According to DD-PBE0 on HSE06 geometries, the (Te_P + V_P) complex in zincblende gallium phosphide (charge +1, spin 1/2, about C1 symmetry, nucleus: P with 4 Ga at 2.35 to 2.38 Å, 2.38 Å from the atom with the most spin) (remark: this charge is never the stable one; the isotropic part lacks core polarization) has an isotropic hfcc a(³¹P) of 82.5 MHz and a ³¹P anisotropic hyperfine coupling constant b (A∥ = a + 2b) of 14.6 MHz.